DFT results

formula & space group & case & theory & WF [eV] \\
\hline
(110) NdB$_{4}$ surface & P4/mbm & top layer B, then 2 B & r2SCAN meta-GGA & 4.71 \\
(110) monoclinic perovskite BiMnO$_{3}$ surface & C2/c & top layer O, then Bi, O and O & r2SCAN meta-GGA & 4.81 \\
(100) MnNb$_{2}$Se$_{4}$ surface & C2/m & top layer half a layer of Mn, then Se & r2SCAN meta-GGA & 3.84 \\
(221) TiTa$_{3}$N$_{4}$ surface & Pm$\bar{3}$m & top layer Ta$_{2}$N$_{2}$, then TiTaN$_{2}$ & r2SCAN meta-GGA & 4.67 \\